B2 MnNi in Pm3̄m was studied in LDA, where its density of states within about 0.2 eV of the Fermi energy equals 0.893 states/eV per atom, its average Fermi velocity equals 3.192 10⁵ m/s, its spin polarization P close to the Fermi level equals -50.75 % and its max. atomic spin moment m_s equals 3.246 Bohr magnetons.

Within PBEsol, CoNi3Si8 in Cmmm (+0.8% uniaxial strain along [010]) is found to have a distance from Ni to its farthest first-shell neighbor of 2.339 Å and a ⟨ε_⊥⟩ of -0.299 %.